Calculated properties

crystal	symmetry	case	method	result
cadmium nickel oxide (CdNi2O4)	Fd-3m	-	PBE	electronic density of states near the Fermi level (within about 0.4 eV) 0.505 states/eV per atom; degree of spin polarisation around EF 81.10 %; largest on-site spin moment 0.757 μB
LuFeGaO4	Cm	-	PBE	lattice constant a 5.927 angstrom; b-axis length 3.421 angstrom; c-axis length 8.743 angstrom; volumetric mass density 7.009 g/cm3; avg. NN distance rNN 2.006 angstrom; Ga–neighbour distance averaged over the 5 closest atoms 1.972 angstrom
Na5ReO6	C2/m	neutral Na vacancy (site 3 of 3), 36-atom cell	PBE	mean outward NN displacement Δr around the defect 0.086 angstrom; greatest distance moved by any host atom 0.108 angstrom
molybdenum rhenium sulfide (MoReS4)	C2/m	ultrathin sheet, thickness of 3 layers	PBE+D3(BJ)	electronic density of states near the Fermi level (within about 0.2 eV) 0.457 states/eV per atom